{"compound": "magnesium vanadium oxide (MgV2O5)", "space_group": "Cmcm, orthorhombic", "system": "point defect W_V, 1 out of 12", "method": "LDA+U", "remark": "doubtful: the moment doesn't fit the electron count, so bands are partly filled on this k-mesh", "net magnetic moment of the simulation cell (spin only) [Bohr magnetons]": 11.87, "highest spin moment of any atom [Bohr magnetons]": 1.132}
{"compound": "SrGa2Se2Te2", "space_group": "Cccm, orthorhombic", "system": "neutral point defect Sr_Te, 28-atom supercell, elemental reference states", "method": "PET-OMat-S (machine-learned potential)", "E_f [eV]": 0.8}